[WC] Na3AuI2 (space group I4/mmm): electron band mass = 0.62 m_0